DFT results

| crystal | symmetry | method | result |
|---|---|---|---|
| rhombohedral Pb₅STe₄ | #166 | GGA-PBEsol | bulk modulus 47 GPa |
| orthorhombic FeSr₂O₃ | #71 | r2SCAN+SOC | net magnetic moment 0.50 μB per atom |
| Na2MgC2O6 | R-3m | HSE | formation energy -1.96 eV per atom |
| Cu3In4 | R-3m | MACE-MPA-0 (machine-learned potential) | lowest optical phonon at the zone centre (negative if imaginary) 40.56 cm⁻¹ |